DFT results

rev-vdW-DF2 gives atomic H on the Si-terminated tetragonal MoSi2(112) surface (1.2 H atoms/nm², most stable site) a maximum atomic displacement d_max in the host of 0.15 Å and an elastic strain energy stored in the host lattice of 0.07 eV. rev-vdW-DF2 gives subsurface Cl_i in Pt(111) (most stable subsurface site at depths of 2.15 to 4.3 Å, 2.1 Cl per nm²) (remark: a host atom moved far off its site) a maximum atomic displacement d_max in the host of 1.42 Å and an elastic strain energy stored in the host lattice of 5.22 eV. rev-vdW-DF2 predicts that subsurface C interstitial at the Si-terminated Mo3Si(110) surface (most stable subsurface site at depths of 2.15 to 4.3 Å, 1.5 C per nm²) has a maximum atomic displacement d_max in the host of 0.71 Å and an elastic strain energy stored in the host lattice of 1.95 eV. rev-vdW-DF2 gives subsurface interstitial O under the Al/Ir-terminated IrAl(110) surface (the most weakly bound atom of an adsorbed layer of 5.9 O atoms/nm² (3 per cell), with the others left on the surface, most stable site up to 2.15 Å deep) (remark: metastable, as a structure with another adatom moved lies lower) a maximum host displacement Δr_max due to all O atoms in the cell of 0.58 Å and an energy needed to deform the host lattice to accommodate all O atoms in the cell of 2.37 eV. rev-vdW-DF2 predicts that subsurface N interstitial at the Si-terminated NiSi2(111) surface (most stable subsurface site at depths of 2.58 to 5.16 Å, 2.0 N per nm²) (remark: a whole plane shifted sideways, so it may depend on the slab's size) has a maximum atomic displacement d_max in the host of 0.58 Å and an elastic strain energy stored in the host lattice of 1.67 eV. rev-vdW-DF2 predicts that Si adsorbed on Mo(111) (1.9 Si atoms per nm², energetically preferred site) has a maximum atomic displacement d_max in the host of 0.22 Å and an elastic strain energy stored in the host lattice of 0.31 eV. rev-vdW-DF2 predicts that an adsorbed F atom on RhAl(110) with mixed Al–Rh termination (1.3 F atoms per nm², energetically preferred site) (remark: has an imaginary mode, so a lower structure may lie near) has a maximum atomic displacement d_max in the host of 0.27 Å and an elastic strain energy stored in the host lattice of 0.15 eV. rev-vdW-DF2 gives the saddle-point configuration for an inward N hop at the Ir(111) surface (N coverage 1.7 × 10¹⁴ cm⁻², lowest-energy adsorption site ↔ lowest-energy subsurface site no deeper than 2.15 Å) a maximum atomic displacement d_max in the host of 0.36 Å and an elastic strain energy stored in the host lattice of 1.67 eV. rev-vdW-DF2 gives Co/Si-terminated CoSi2(110) with C in a subsurface interstitial position (1.2 carbon atoms per nm², in the most stable of the sites lying up to 2.15 Å under the surface) a maximum atomic displacement d_max in the host of 0.96 Å and an elastic strain energy stored in the host lattice of 1.29 eV. rev-vdW-DF2 predicts that subsurface interstitial O under the Cu(111) surface (the most weakly bound atom of an adsorbed layer of 15.8 O atoms/nm² (8 per cell), with the others left on the surface, most stable site 2.15 to 4.3 Å deep) (remark: metastable, as a structure with a displaced host atom lies over 1 eV lower) has a maximum host displacement Δr_max due to all O atoms in the cell of 0.35 Å and an energy needed to deform the host lattice to accommodate all O atoms in the cell of 1.07 eV. rev-vdW-DF2 predicts that O at a subsurface interstitial site of Si-terminated C54-TiSi2(111) (axes a < b < c, the most weakly bound atom of an adsorbed layer of 10.3 O atoms/nm² (7 per cell), with the others left on the surface, most stable site up to 2.15 Å deep) (remark: the clean surface is partly reconstructed; metastable, as a structure with another adatom moved lies lower) has a maximum host displacement Δr_max due to all O atoms in the cell of 1.23 Å and an energy needed to deform the host lattice to accommodate all O atoms in the cell of 4.58 eV. rev-vdW-DF2 predicts that atomic H on the ferromagnetic Ni(111) surface (2.1 H atoms per nm², energetically preferred site) has a maximum atomic displacement d_max in the host of 0.04 Å and an elastic strain energy stored in the host lattice of 0.01 eV.